We ran HSE06+D3 on a freestanding sheet of SrH2S2 (two monolayers in the same orientation, hydrogen above sulfur) and found that its calculated minimum direct energy gap is 4.874 eV and its interlayer binding energy of the bilayer is 0.189 J/m^2.

We ran HSE12s on a freestanding sheet of zinc metastannate (ZnSnO3) (2L, parallel orientation, O eclipsing O) and found that its calculated minimum direct energy gap is 0.153 eV.

When a freestanding sheet of VSe2H (two monolayers in the same orientation, selenium above vanadium) is calculated with HSE06+D3, the calculated minimum direct energy gap is 2.610 eV and the interlayer binding energy of the bilayer is 0.328 J/m^2.

When a freestanding sheet of silicon disulfide (SiS2) (2L, parallel orientation, S eclipsing S) is calculated with HSE06+D3, the calculated minimum direct energy gap is 2.919 eV and the interlayer binding energy of the bilayer is 0.179 J/m^2.

When a freestanding sheet of Mg2Ga2S5 (2L, parallel orientation, S eclipsing S) is calculated with HISS, the calculated minimum direct energy gap is 3.001 eV.

We ran rev-vdW-DF2 on a freestanding sheet of Pb2Bi2S5 and found that its calculated minimum direct energy gap is 1.021 eV.

When a freestanding sheet of LaFI2 (two monolayers in the same orientation, iodine above lanthanum) is calculated with DFT-LDA, the calculated minimum direct energy gap is 2.766 eV.

We ran r²SCAN on a freestanding sheet of ZrSeHI (two monolayers in the same orientation, selenium above hydrogen) and found that its calculated minimum direct energy gap is 0.538 eV.

We ran HSE03 on a freestanding sheet of Sb2SSe2 (two monolayers stacked with a 180° twist, selenium above selenium) and found that its calculated minimum direct energy gap is 0.837 eV.

When a sheet of InGaSe2 (two layers, turned 180°, Se over Se) is calculated with HSE06+D3(BJ), the calculated minimum direct energy gap is 2.116 eV.

We ran HSE06+D3 on a sheet of Po3Bi2 (two layers, parallel, Po over Po) and found that its calculated minimum direct energy gap is 0.751 eV and its interlayer binding energy of the bilayer is 0.194 J/m^2.

We ran HISS on a freestanding sheet of nickel dioxide (NiO2) (bilayer, one layer rotated by 180°, O directly above Ni) and found that its calculated minimum direct energy gap is 3.684 eV.

We ran HISS on a freestanding sheet of GaAlSeS (2L, parallel orientation, Se eclipsing Se) and found that its calculated minimum direct energy gap is 3.299 eV.

When a sheet of CdBr2 (two layers, parallel, Br over Br) is calculated with DFT-LDA, the calculated minimum direct energy gap is 3.027 eV.

We ran sX-LDA on a freestanding sheet of Te2As2S (2L, parallel orientation, Te eclipsing Te) and found that its calculated minimum direct energy gap is 1.128 eV.

When a freestanding sheet of scandium(III) selenide (Sc2Se3) (2L, parallel orientation, Se eclipsing Se) is calculated with DFT-LDA, the calculated minimum direct energy gap is 1.779 eV.

We ran HISS on a freestanding sheet of germanium phosphide (GeP) and found that its calculated minimum direct energy gap is 3.309 eV.

We ran GLLB-SC on a sheet of HfSSe (two layers, parallel, Se over Hf) and found that its calculated minimum direct energy gap is 2.425 eV.